[HSE06] 4H-silicon carbide, neutral Si_{C} defect (site 1 of 2), cell size N_atoms = 32: calculated widest band gap in the vicinity of the Fermi level = 1.322 eV, calculated HOMO-LUMO gap = 1.322 eV; vs experimental value: undoped SiC (4H, P63mc): band gap 3.3 eV (approximate)
[HSEsol] InScZnO4 (R3m), neutral O vacancy (next to 3 In and 1 Zn), 28-atom cell: calculated widest band gap in the vicinity of the Fermi level = 2.153 eV, calculated HOMO-LUMO gap = 2.153 eV